monoclinic Al1 Cu2 In1 O4 (P2/m) was studied in r²SCAN (remark: without LO-TO splitting), where its highest zone-center phonon frequency equals 721 cm⁻¹. Within PBEsol+DMFT, triclinic Ag1 Mo4 (P-1) is found to have a largest lasting moment of a d shell in the paramagnet of 0.111 μB, a largest instantaneous moment of a d shell of 1.763 μB and a mass enhancement of the quasiparticles of 1.115. trigonal Hf1 Se6 Sn1 Ta1 (P3m1) was studied in LDA, where its density of states within about 0.2 eV of the Fermi level equals 0.293 states/eV per atom. Within r²SCAN, tetragonal O5 S1 W2 (P4mm) (ε_biax = +1% in the (110) plane) is found to have a volume of 18 Å³ per atom.